DFT results

cubic Sc-Hf-Co-Ni compound ScHfCoNi (F-43m)
functional: DFT-LDA
density of states within about 0.2 eV of the Fermi level: 0.858 states/eV per atom
mean Fermi velocity: 4.157 10⁵ m/s